At the PET-MAD-S 1.6+D3(BJ) (machine-learned potential) level, magnesium indium aluminum oxide (MgInAlO₄) [R3m, rhombohedral] (+3% uniaxial strain along [0001]) shows an energy relative to the unstrained cell of 6.778 meV/atom and a uniaxial stress, positive in tension of 6.507 GPa.
At the PET-OMAD-S (machine-learned potential) level, molybdenum silicide (Mo₂Si) [I4/mcm, tetragonal] (+3.6% shear strain between [100] and [001]) shows a lowest optical phonon at the zone centre (negative if imaginary) of 161.8 cm⁻¹.
At the PET-OMat-S+D3(BJ) (machine-learned potential) level, beryllium zinc telluride (BeZn₂Te₃) [Cmc2₁, orthorhombic] shows a mean lattice thermal conductivity at 300 K of 13.16 W/(m K) and a mean lattice thermal conductivity at 300 K with a single isotope of each element of 13.71 W/(m K).
According to DFT-HSE06, Si₂Ge₃C [Imm2, orthorhombic] has a volume of 17.8 Å³/atom.
At the vdW-DF3-opt2 level, B1 InAs (+2% biaxial strain in the (001) plane, other dimensions held) shows a theoretical band gap of 0.00 eV. Experiment gives unstrained InAs (phase not stated) a band gap of 0.36 eV (typical value).
At the PET-OMAD-S (machine-learned potential) level, Al₂Ga₂P₂NSb [Pmm2, orthorhombic] (remark: without LO-TO splitting) shows a highest zone-center phonon of 508 cm-1.
According to DFT-PBEsol, BaSe2S [Cc] has an electron effective mass of 0.82 m_e.
According to mBEEF, magnesium indium telluride (MgIn₂Te₄) [I4/m, tetragonal] has an electron effective mass of 0.30 m_e.
At the WC level, lanthanum copper boride (LaCu₃B) [Pm3̄m, cubic] (on the lattice of LaRh3B) shows a density of states within about 0.2 eV of the Fermi level of 0.562 states/eV per atom.
At the DFT-r2SCAN level, tin lead silicide (Sn₂PbSi) [P3m1, trigonal] (at 4.5 GPa) (remark: without LO-TO splitting) shows a highest zone-center phonon of 442 cm-1.
According to DD-PBE0, Mg₂SSe [P4̄m2, tetragonal] (+1.2% uniaxial strain along [001]) has a theoretical band gap of 4.33 eV.
According to MACE-MPA-0 (machine-learned potential), intermetallic WNi₄Cu [F4̄3m, cubic] (remark: without LO-TO splitting) has a highest zone-center phonon of 428 cm-1.
According to optB88-vdW, niobium gallium bromide (NbGaBr₆) [R3̄, rhombohedral] has a formation energy of -1.12 eV/atom.
At the DFT-PBEsol level, Ba₂Sr₂Ti₂Te₃Se₅ [P1, triclinic] shows a shear modulus (Hill average) of 11.06 GPa, a Young's modulus (Hill average) of 28.84 GPa, a highest zone-centre vibration of the computed cell of 366.2 cm⁻¹, a Poisson's ratio (Hill average) of 0.304, a longitudinal speed of sound in a polycrystal of 2.816 km/s and a transverse speed of sound in a polycrystal of 1.495 km/s.
According to DFT-PBEsol, MgZn5Se4Te2 [P3m1] has a formation energy of -0.64 eV/atom.
According to DFT-r2SCAN, Sr2AuO2Br [R-3m] has a lowest optical phonon at the zone centre (negative if imaginary) of 53.22 cm⁻¹, a mean electronic relative permittivity of 3.662, a long-wavelength refractive index (mean over directions) of 1.914 and a birefringence (extraordinary less ordinary index) of 0.002.
At the DFT-PBEsol level, intermetallic NiTa [P4/nmm, tetragonal] shows an elastic constant C13 of 180.7 GPa, an elastic constant C33 of 341.7 GPa, an elastic constant C44 of 110.4 GPa, a Poisson's ratio (Hill average) of 0.332, a longitudinal speed of sound in a polycrystal of 4.949 km/s and a transverse speed of sound in a polycrystal of 2.482 km/s.
According to PET-OMat-S (machine-learned potential), SrCaWMoO₈ [I4̄, tetragonal] has an elastic constant C44 of 26.32 GPa, a Poisson's ratio (Hill average) of 0.314, a longitudinal speed of sound in a polycrystal of 4.528 km/s, a transverse speed of sound in a polycrystal of 2.358 km/s and an elastic Debye temperature of 323.1 K.
According to DFT-PBEsol, intermetallic ZrTa [P4/nmm, tetragonal] has a resistivity at 300 K of 36.8 μΩ cm.
At the HISS level, α-TiPt shows a density of states within about 0.2 eV of the Fermi level of 0.636 states/eV per atom and a mean Fermi velocity of 4.485 10⁵ m/s.
At the DFT-r2SCAN level, Zn₆SeTe₅ [P4̄m2, tetragonal] shows an electron effective mass of 0.12 m_e.
At the DFT-HSE06 level, RuMnTe4 [P2/m] shows a theoretical band gap of 0.00 eV.
According to DFT-r2SCAN, hafnium selenide (Hf₅Se) [C2/m, monoclinic] (on the lattice of Hf5Te) (remark: without LO-TO splitting) has a highest zone-center phonon of 140 cm-1.
According to DFT-PBEsol, layered hexagonal MgMoN₂ (-1% uniaxial strain along [0001]) has a lowest optical phonon at the zone centre (negative if imaginary) of 125.9 cm⁻¹, a mean lattice thermal conductivity at 300 K of 57.64 W/(m K), a lattice thermal conductivity across the c axis at 300 K of 70.60 W/(m K), a lattice thermal conductivity along the c axis at 300 K of 31.70 W/(m K) and a mean lattice thermal conductivity at 300 K with a single isotope of each element of 71.59 W/(m K).